Computed values

## In5Rh2Zn [P4_2/m]
vdW-DF3-opt2 results
remark: doubtful: it includes the strain energy of another functional's geometry
heat of formation: -0.3 eV atom⁻¹

## CuGeSiTi [P4/nmm]
DFT-r2SCAN results
heat of formation: -0.4 eV atom⁻¹

## ordered In0.75Ga0.25S [Cm]
MACE-MPA-0+D3(BJ) (machine-learned potential) results
heat of formation: -0.6 eV atom⁻¹

## Ca2CoMgRh [C2/c]
DFT-HSE06 results
remark: doubtful
heat of formation: -0.3 eV atom⁻¹

## AgSbS [Pnma]
PET-MAD-S 1.6 (machine-learned potential) results
heat of formation: -0.1 eV atom⁻¹

## Pd3Se4 [C2/m]
SCAN results
remark: doubtful: it includes the strain energy of another functional's geometry
heat of formation: -0.3 eV atom⁻¹

## AuPS2 [Pm], two-dimensional crystal, 1L nanosheet
MS-PBEl results
remark: doubtful: it includes the strain energy of another functional's geometry
heat of formation: -0.1 eV atom⁻¹

## AsMgSe3 [R-3]
SCAN+rVV10 results
remark: doubtful: it includes the strain energy of another functional's geometry
heat of formation: -0.6 eV atom⁻¹

## Al4As3GaP2 [Imm2]
MS0 results
remark: doubtful: it includes the strain energy of another functional's geometry
heat of formation: -0.6 eV atom⁻¹

## Co5Rh2Ru2 [Imm2]
MS1 results
remark: doubtful: it includes the strain energy of another functional's geometry
heat of formation: 0.0 eV atom⁻¹

## InGa5Se2S4 [Cm], sheet, 1 layer
DFT (LDA) results
remark: doubtful: it includes the strain energy of another functional's geometry
heat of formation: -0.6 eV atom⁻¹

## Se8SnV2Zr [C2]
rVV10 results
heat of formation: -0.7 eV atom⁻¹

## CsHO [Pnma]
WC results
remark: doubtful: it includes the strain energy of another functional's geometry
heat of formation: -1.5 eV atom⁻¹
lab value: CsHO (Cmcm): formation enthalpy -100.3 kcal/mol (298 K)

## HgGa2S2Se2 [C2]
DFT-PBEsol results
heat of formation: -0.5 eV atom⁻¹

## HfSnS4 [C2/c]
PET-OMAD-S+D3(BJ) (machine-learned potential) results
heat of formation: -1.1 eV atom⁻¹

## Cu2Ga2Se3Te [C2]
PET-OMAD-S+D3(BJ) (machine-learned potential) results
heat of formation: -0.3 eV atom⁻¹

## BiO3Sr [R-3]
DFT-r2SCAN results
heat of formation: -2.0 eV atom⁻¹

## Y2ScGaC2O2 [P2/m]
DFT-r2SCAN results
heat of formation: -1.8 eV atom⁻¹

## F6OsRb2 [Fm-3m]
SevenNet-l3i5 (machine-learned potential) results
heat of formation: -2.3 eV atom⁻¹

## AgCuS2SiTe2Zn [C2]
DFT-r2SCAN results
heat of formation: -0.4 eV atom⁻¹

## B19 PtTi [Pmma]
DFT-PBEsol results
heat of formation: -1.0 eV atom⁻¹

## Co5MnNi4 [Pmmm]
DFT-r2SCAN results
remark: doubtful
heat of formation: 0.0 eV atom⁻¹

## MgZnIn4O8 [R3m]
DFT-PBEsol results
heat of formation: -1.8 eV atom⁻¹

## GeHfMo [Pnma]
rMS-RPBEl results
remark: doubtful: it includes the strain energy of another functional's geometry
heat of formation: -0.6 eV atom⁻¹

## Os3O6Br5Cl [Fmm2]
MACE-MPA-0 (machine-learned potential) results
remark: doubtful: it includes the strain energy of another functional's geometry
heat of formation: -0.9 eV atom⁻¹

## AlGaNP [Pmc2_1]
DFT-PBEsol results
heat of formation: -0.6 eV atom⁻¹

## BaCaO6Ru2 [Pmn2_1]
DFT-r2SCAN results
remark: doubtful: it includes the strain energy of another functional's geometry
heat of formation: -2.0 eV atom⁻¹

## ordered InP0.75Sb0.25 [R3m]
SCAN+rVV10 results
remark: doubtful: it includes the strain energy of another functional's geometry
heat of formation: -0.2 eV atom⁻¹

## BCCuY [P4/nmm]
DFT-r2SCAN results
heat of formation: -0.5 eV atom⁻¹

## Ti2TaVO8 [Imm2]
DFT (LDA) results
remark: doubtful: it includes the strain energy of another functional's geometry
heat of formation: -3.3 eV atom⁻¹

## As4MgSi2Zn [Ama2]
DFT (LDA) results
remark: doubtful: it includes the strain energy of another functional's geometry
heat of formation: -0.1 eV atom⁻¹

## PbSr2 [Pnma]
DFT-PBEsol results
heat of formation: -0.6 eV atom⁻¹